Computed values

crystal & space group & system & functional & remark & result \\
\hline
CaAuSi2 & P63/mmc & - & r²SCAN & - & volume 20.4 Å³ per atom \\
HfZrPb & P4/nmm & - & DFT-LDA & doubtful: it includes the strain energy of another functional's geometry & formation energy per atom -0.22 eV per atom \\
Mg₂Zn₃S₃Te₂ & R3m & +1% uniaxial strain along [1-100] & r²SCAN & - & strain energy per atom 0.528 meV/atom; uniaxial normal stress (compression negative) 0.694 GPa \\
HfTaNbCu & F4̄3m & - & GGA-PBEsol & - & average DOS within approximately ±0.2 eV of the Fermi level 0.809 states/eV per atom; mean Fermi velocity ⟨vF⟩ 3.684 10⁵ m/s; arithmetic mean of the Voigt and Reuss shear moduli 61.53 GPa; aggregate Young's modulus Y (VRH) 164.3 GPa; c11 218.2 GPa; c12 140.3 GPa \\